Calculated properties

PBEsol predicts that Ru2Ir3Co2 (#12) (remark: without LO-TO splitting) has a highest optical phonon frequency at Γ of 239 1/cm.
PBEsol predicts that FeGe3 (P-1) (remark: without LO-TO splitting) has a highest optical phonon frequency at Γ of 305 1/cm.